Computed values

| Formula | Symmetry | Case | Functional | Remark | Result |
|---|---|---|---|---|---|
| BaZnAl3 | I4mm, tetragonal | Al_i⁰, supercell of 45 atoms | SOGGA11 | - | density of states within about 0.4 eV of the Fermi level 0.321 states/eV per atom |
| Ti2TaNbC2 | P3m1, trigonal | Hf_Ta (site 1 of 2), Hf doping level: 12.5% | r2SCAN+D3(BJ)+SOC | - | density of states within about 0.4 eV of the Fermi level 0.679 states/eV per atom |
| Co2FeAl | Fm-3m, cubic | Ag_Co, Ag doping level: 25% | LDA (VWN) | - | density of states within about 0.4 eV of the Fermi level 0.814 states/eV per atom; spin polarisation near the Fermi level -50.76 %; net spin moment of the cell 8.962 μB; largest spin moment on one atom 2.656 μB |
| Ti6Ni7Al16 | Fm-3m | Si substituting for Al (12-fold site), 1 in 16 | r2SCAN+rVV10 | - | density of states within about 0.4 eV of the Fermi level 0.368 states/eV per atom |
| Mn4FeNi3Ge4 | Imm2 | - | r²SCAN | - | density of states within about 0.4 eV of the Fermi level 0.458 states/eV per atom; spin polarisation near the Fermi level -23.48 %; largest spin moment on one atom 3.768 μB |
| Yb2CdS4 | I41/amd, tetragonal | Va_S⁰, supercell of 28 atoms | r2SCAN+D4 | doubtful: the average over energy may be far from the value at the Fermi level itself, and can even change the other way | density of states within about 0.4 eV of the Fermi level 3.489 states/eV per atom |
| Sr3RhN3 | P63/m | neutral Sr interstitial, 28-atom cell | r2SCAN+SOC | - | density of states within about 0.4 eV of the Fermi level 0.552 states/eV per atom |
| Zr2Si | I4/mcm | Nb substituting for Si, 1 in 8 | HISS | - | density of states within about 0.4 eV of the Fermi level 0.513 states/eV per atom |
| VRh3 | P63/mmc, hexagonal | - | MVS | - | density of states within about 0.4 eV of the Fermi level 0.797 states/eV per atom |
| Ta2WMoSe8 | P-6m2 | Sb substituting for Se (site 2 of 4), 1 in 32 | rVV10 | - | density of states within about 0.4 eV of the Fermi level 0.492 states/eV per atom |
| D022 NbAl3 | I4/mmm | Ta substituting for Al (site 2 of 2), 1 in 27 | r²SCAN | - | density of states within about 0.4 eV of the Fermi level 0.261 states/eV per atom |
| Zr6AlGa2N3 | C2/m | - | r²SCAN | - | density of states within about 0.4 eV of the Fermi level 0.360 states/eV per atom; shear modulus (Hill average) 84.63 GPa; Young's modulus (Hill average) 213.5 GPa; energy of mixing from Zr2GaN and Zr2AlN in the R-3m structure 4.837 meV/atom; Poisson's ratio (Hill average) 0.262; longitudinal speed of sound in a polycrystal 6.367 km/s |
| SrMgRh2Ge2 | P4mm, tetragonal | Va_Rh⁰, supercell of 24 atoms | HSE06 | - | density of states within about 0.4 eV of the Fermi level 0.331 states/eV per atom |
| YPdZn | P31m, trigonal | Hf_Y, 1 out of 9 | r2SCAN+SOC | - | density of states within about 0.4 eV of the Fermi level 0.635 states/eV per atom |
| Y2Au4ZnGa3 | P-4m2, tetragonal | - | BEEF-vdW | - | density of states within about 0.4 eV of the Fermi level 0.498 states/eV per atom |
| Pt3NiAl5 | P3m1 | Pb substituting for Al (site 4 of 5), 1 in 20 | LDA (VWN) | - | density of states within about 0.4 eV of the Fermi level 0.525 states/eV per atom |
| ScIrSn | P4/nmm, tetragonal | Ti_Sc, 1 out of 8 | OFR2 | doubtful: the average over energy may be far from the value at the Fermi level itself, and can even change the other way | density of states within about 0.4 eV of the Fermi level 0.473 states/eV per atom |
| δ′-Ti2N | I41/amd, tetragonal | Se_N, 1 out of 10 | SCAN+rVV10 | - | density of states within about 0.4 eV of the Fermi level 0.511 states/eV per atom |
| Y6C3Se2 | C2/m, monoclinic | Va_Se⁰, supercell of 33 atoms | LDA | - | density of states within about 0.4 eV of the Fermi level 0.492 states/eV per atom |
| AsS | C2/m, monoclinic | Br_S, 1 out of 24 | vdW-DF2 | - | density of states within about 0.4 eV of the Fermi level 0.163 states/eV per atom |
| Ir2Co | C2/m, monoclinic | Mn_Co, Mn doping level: 16.7% | r²SCAN | - | density of states within about 0.4 eV of the Fermi level 0.997 states/eV per atom; spin polarisation near the Fermi level -1.68 %; net spin moment of the cell 14.92 μB; largest spin moment on one atom 3.513 μB |
| Sc4Pd2NiZn | R-3m, rhombohedral | Cd_Zn, 1 out of 4 | r²SCAN | - | density of states within about 0.4 eV of the Fermi level 0.671 states/eV per atom |
| CuPb2 | Fm-3m, cubic | - | r2SCAN+SOC | doubtful | density of states within about 0.4 eV of the Fermi level 0.523 states/eV per atom |
| Sc4Pt2AgZn | R-3m, rhombohedral | - | PBEsol | - | density of states within about 0.4 eV of the Fermi level 0.687 states/eV per atom |
| Pt2Al | Pnma, orthorhombic | Cd_Al, 1 out of 8 | N12 | - | density of states within about 0.4 eV of the Fermi level 0.376 states/eV per atom |
| NiAl4 | I4/mmm, tetragonal | Va_Ni⁰, supercell of 45 atoms | OFR2 | doubtful | density of states within about 0.4 eV of the Fermi level 0.380 states/eV per atom |
| Fe5Co7Pt2 | C2/m, monoclinic | - | HSE06 | - | density of states within about 0.4 eV of the Fermi level 0.339 states/eV per atom; spin polarisation near the Fermi level -34.01 %; largest spin moment on one atom 3.329 μB |
| HfIr2Zn | Fm-3m, cubic | - | vdW-DF3-opt2 | doubtful | density of states within about 0.4 eV of the Fermi level 0.189 states/eV per atom |
| HfMnSi | Pnma, orthorhombic | As_Si, As doping level: 12.5% | HSE06 | - | density of states within about 0.4 eV of the Fermi level 0.369 states/eV per atom; spin polarisation near the Fermi level -48.84 %; net spin moment of the cell 23.14 μB; largest spin moment on one atom 3.342 μB |
| MgLaPd | P-62m, hexagonal | - | HSE06 | - | density of states within about 0.4 eV of the Fermi level 0.624 states/eV per atom |
| Ba3NbCr2O9 | P-3m1, trigonal | Va_Cr⁰, supercell of 30 atoms | r²SCAN | - | density of states within about 0.4 eV of the Fermi level 0.367 states/eV per atom; spin polarisation near the Fermi level -0.13 %; net spin moment of the cell 0.710 μB; largest spin moment on one atom 2.018 μB |
| Sr2BiF2 | I4/mmm | neutral Bi vacancy, 25-atom cell | HSE06 | - | density of states within about 0.4 eV of the Fermi level 0.204 states/eV per atom |